First-principles data

## Zn2La (Fd-3m), neutral carbon interstitial (C_i), 24-atom simulation cell
DFT (PBEsol) results
average DOS within approximately ±0.4 eV of the Fermi level: 0.611 states/eV per atom

## CrHf2CN2 (P3m1)
revPBE results
average DOS within approximately ±0.4 eV of the Fermi level: 0.184 states/eV per atom
spin polarization near the Fermi level: -40.30 %
highest spin moment of any atom: 2.162 μB

## Ti3Nb2CN4 (Cm), bismuth at the niobium position (BiNb) (next to 2 C and 4 N), 1 in every 6 substituted
DFT (PBEsol) results
average DOS within approximately ±0.4 eV of the Fermi level: 0.383 states/eV per atom

## ZrTaC2 (R-3m), boron at the carbon position (BC), 1 in every 14 substituted
DFT (PBEsol) results
average DOS within approximately ±0.4 eV of the Fermi level: 0.280 states/eV per atom

## NaLiSn4As4 (P-1), In substituting for Sn (site 1 of 2), 1 in 12
DFT (r2SCAN) results
average DOS within approximately ±0.4 eV of the Fermi level: 0.206 states/eV per atom

## ordered Zr0.5Hf0.5Cl3 (P-31m)
rev-vdW-DF2 results
average DOS within approximately ±0.4 eV of the Fermi level: 0.303 states/eV per atom

## TaSiC2 (P3m1)
DFT (LDA) results
average DOS within approximately ±0.4 eV of the Fermi level: 0.268 states/eV per atom

## ZrNbCN (P4/mmm)
r²SCAN+rVV10 results
average DOS within approximately ±0.4 eV of the Fermi level: 0.371 states/eV per atom

## hexagonal close-packed osmium
PW91 results
remark: doubtful
average DOS within approximately ±0.4 eV of the Fermi level: 0.567 states/eV per atom

## B1 indium nitride
DFT (PBE) results
remark: doubtful
average DOS within approximately ±0.4 eV of the Fermi level: 0.051 states/eV per atom

## Si3C2Ge (Imm2), B substituting for C, 10% B
DFT (PBEsol) results
average DOS within approximately ±0.4 eV of the Fermi level: 0.093 states/eV per atom

## Ge5Sn (P3m1), neutral vacancy on the germanium sublattice (VGe) (site 4 of 5), 24-atom simulation cell
PW91 results
average DOS within approximately ±0.4 eV of the Fermi level: 0.243 states/eV per atom

## AgHg3Li12 (Pm-3m)
PBE+D3 results
average DOS within approximately ±0.4 eV of the Fermi level: 0.427 states/eV per atom

## Ru4IrCu3Al6 (Amm2)
DFT (LDA) results
average DOS within approximately ±0.4 eV of the Fermi level: 0.502 states/eV per atom

## NbTi3O8 (Pmm2), bismuth at the titanium position (BiTi) (site 1 of 3), 1 in every 6 substituted
DFT (r2SCAN) results
average DOS within approximately ±0.4 eV of the Fermi level: 0.301 states/eV per atom

## WMo3N4 (P-3m1), Bi substituting for Mo (site 1 of 2), 8.33% Bi
DFT (PBE) results
average DOS within approximately ±0.4 eV of the Fermi level: 0.410 states/eV per atom

## V2CP MAX phase (P63/mmc)
revTPSS results
average DOS within approximately ±0.4 eV of the Fermi level: 0.443 states/eV per atom

## Ta3Nb3S4O4 (Pm)
rSCAN results
average DOS within approximately ±0.4 eV of the Fermi level: 0.364 states/eV per atom

## KCu4S3 (P4/mmm), selenium at the sulfur position (SeS) (8-fold site), 1 in every 12 substituted
DFT (PBEsol) results
remark: doubtful
average DOS within approximately ±0.4 eV of the Fermi level: 0.390 states/eV per atom

## CaF2-type nickel disilicide, arsenic at the silicon position (AsSi), 1 in every 16 substituted
DFT (PBE) results
average DOS within approximately ±0.4 eV of the Fermi level: 0.291 states/eV per atom

## yttrium monobromide (YBr) (P-3m1), lanthanum at the yttrium position (LaY), with 12.5% lanthanum
rVV10 results
average DOS within approximately ±0.4 eV of the Fermi level: 0.930 states/eV per atom

## L21 VFe2Sn, antimony at the tin position (Sb_Sn), with 25% antimony
DFT (PBE) results
remark: not the ground state
average DOS within approximately ±0.4 eV of the Fermi level: 1.061 states/eV per atom
spin polarization near the Fermi level: 39.73 %
M_tot per cell: 4.57 μB
highest spin moment of any atom: 0.787 μB

## NbWCSi (Pmm2)
r²SCAN+rVV10 results
average DOS within approximately ±0.4 eV of the Fermi level: 0.413 states/eV per atom

## HfTaN2 (Amm2), zirconium at the hafnium position (ZrHf) (site 2 of 2), with 16.7% zirconium
DFT (PBEsol) results
average DOS within approximately ±0.4 eV of the Fermi level: 0.318 states/eV per atom